{"formula": "O3 adsorbed on Ru(10-15) precovered with 1.2 dmpd per nm²", "case": "1.69 nm² cell, dmpd: 2,4-dimethylpentadienyl", "xc": "r²SCAN+rVV10//rev-vdW-DF2", "remark": "the same calculation in rev-vdW-DF2 missed its lab check on clean surfaces; an adsorbed state may be short-lived; it may split as it lands", "adsorption energy (negative if bound) [eV]": -4.39}
{"formula": "α-cristobalite SiO2(101) with a single-silanol density of 4.9 nm⁻²", "case": "band of the rock of CH3 bonded to O (4 modes per cell) at the reacting site after the step O-Hf(OMe)3* + H2O → O-Hf(OH)(OMe)2* + MeOH (earlier: Hf(OMe)4 monomer binds at O-H and loses OMe as MeOH), cell area 1.6 nm²", "xc": "DFT-PBEsol", "remark": "not checked against measurements; the product may have lower forms; rough, from few k-points", "infrared intensity (per cell, summed over both in-plane directions) [km/mol]": 64}
{"formula": "interstitial O near the interface of SiO2 on 4H-SiC(11-20)", "case": "1.1 Å into the 4H-SiC from interface 2, bonded to 2 Si at charge 0, bonded to 2 Si at charge -2", "xc": "DFT (r2SCAN)", "remark": "one site in one model; shallow levels aren't counted; its rebonding leaves an atom further out short of a bond; the defect moves or rebonds away from this site; its depth differs with its charge", "stable charge with the Fermi level at the VBM of 4H-SiC [e]": 0.00, "stable charge with the Fermi level at the CBM of 4H-SiC [e]": -2}
{"formula": "Ge–Ge bond scission by NH2O⁻ in water for the germanium model cluster GeH(GeH3)(OH)–GeH3", "case": "3 extra explicit H2O, [etchant] = 1 M, associative pathway", "xc": "ωB97M-V/SMD//B3LYP-D4", "remark": "this method missed its lab check", "electronic energy of the reactant complex relative to the separated reactants [kJ/mol]": -54.5, "electronic energy of the first intermediate relative to the separated reactants (adduct) [kJ/mol]": -53.2, "electronic energy of the second intermediate relative to the separated reactants (with the bond broken and a new group on the center) [kJ/mol]": -9.8, "electronic energy of the third transition state relative to the separated reactants (H transfer) [kJ/mol]": 33.8, "electronic energy of the product complex relative to the separated reactants [kJ/mol]": -45.4}
{"formula": "monoclinic HfO2", "sg": "P21/c", "case": "Nb on Hf's site next to interstitial F, charge -1, spin 1/2, about C1 symmetry, nucleus: O with 1 Nb at 2.04 Å, 2 Hf at 2.09 to 2.15 Å and 1 F at 2.26 Å, 2.04 Å from the atom with the most spin", "xc": "r²SCAN on HSE06 geometries", "quadrupole coupling eQVzz/h of ¹⁷O [MHz]": 3.32, "net spin on the atom (in its Voronoi cell) [electrons]": 0.023}
{"formula": "GaN (gallium(III) nitride)", "case": "As-vacancy pair (As_N–V_N), overall spin moment 0 μB when the defect charge is +1, 1 μB when it is 0, metastable arrangement when it is +1", "xc": "hybrid DFT (HSE06)", "transition level above valence band (+1/0) [eV]": 2.63, "transition level below conduction band (+1/0) [eV]": 0.59}
{"formula": "Si dangling bond back-bonded to three Si atoms near the interface of a Si(001)/SiO2/HfO2 stack", "case": "0.6 Å into the Si from interface 4, the lower (001) face of Si against SiO2, total charge 0, reaction: Si• + H2 → Si-H + H", "xc": "LC-ωPBE", "remark": "one path at one site in one model; an end point may not be fully relaxed; the same calculation in HSE06 missed its lab check", "reaction energy from separated reactants to separated products [eV]": 1.09}
{"formula": "scandium and tungsten co-doped ZrO2, monoclinic P21/c polymorph, 12.5% and 6.25% of cation sites respectively", "case": "zero stress, one Zr26Sc4W2O64 special quasirandom structure (SQS)", "xc": "DFT (r2SCAN)", "remark": "not checked against measurements", "mean optical permittivity": 4.95}